DFT results

| Formula | Case | Theory | Remark | Result |
|---|---|---|---|---|
| surface-hydroxylated m-ZrO2(-111) (4.5 OH_br/nm²) | S atom (bonded to 3 O and C) of intact adsorbed MeSO3H, surface coverage 0.75 nm⁻² | HSE06 ΔSCF on r²SCAN+rVV10 geometries | not checked against measurements; at best metastable, as a reacted form is lower; a bond of the surface opens | core-level S 2p3/2 binding-energy shift (relative to S bonded to 3 O and C in gaseous MeSO3H) -1.29 eV |
| (2×2) phase of fcc-site O on Ir(111) at 1/4 ML coverage | S atom (bonded to O and 2 Cl, and to Ir of the surface) of intact adsorbed SOCl2, surface coverage 0.98 nm⁻² | RPBE ΔSCF on r²SCAN+rVV10 geometries | not checked against measurements; at best metastable, as a reacted form is lower | core-level S 2p3/2 binding-energy shift (relative to S bonded to O and 2 Cl in gaseous SOCl2, after adding the adsorbate-free surface's work function) -3.01 eV |